{"formula": "amorphous InGaZnO4", "case": "O atom (of those within 4 Å) whose 1s level changes most at an O vacancy holding one H (charge +1)", "xc": "HSE06 ΔSCF on r²SCAN geometries", "remark": "not checked against measurements; a learned potential made the glass; without the cell's charged background, about 0.2 eV higher per unit of positive charge; some sites aren't minima in HSE06; some sites include a lasting rearrangement of the glass", "average O 1s BE shift for the 3 sites with 2 In and 2 Zn nearest neighbors (vs. the O mean in the defect-free film) [eV]": -0.05, "average O 1s BE shift for the 4 sites with 3 In and 1 Zn nearest neighbors (vs. the O mean in the defect-free film) [eV]": -0.04, "average O 1s BE shift for the 5 sites with 1 In and 2 Ga nearest neighbors (vs. the O mean in the defect-free film) [eV]": 0.49, "average O 1s binding energy shift of the 3 O atoms coordinated by 1 In, 2 Ga and 1 Zn, with respect to the O average in the defect-free film [eV]": 0.81, "average O 1s binding energy shift of the 4 O atoms coordinated by 1 In, 1 Ga and 1 Zn, with respect to the O average in the defect-free film [eV]": 0.07, "average O 1s binding energy shift of the 4 O atoms coordinated by 1 In, 1 Ga and 2 Zn, with respect to the O average in the defect-free film [eV]": 0.50}